HSE06//r2SCAN+rVV10 predicts that initially unpassivated InP(110) with nitrogen adsorbed to an areal density of 4.1 atoms/nm² (1.47 nm² slab cell) (remark: a rebuilt layer, which a real surface needn't reach; r2SCAN+rVV10 missed its lab check on level shifts) has a HOMO level of the slab's upper half relative to vacuum of -5.22 eV and a CBM of the slab's upper half vs. vacuum of -3.68 eV.